R-niobia (space group C2/m), chlorine dopant on an oxygen site (Cl(O)), Wyckoff position 4i (0.15, 0, 0.51) by HSE06 hybrid DFT (remark: further charges may be stable) -> transition level above valence band (+1/0) 3.56 eV, transition level below conduction band (+1/0) 0.25 eV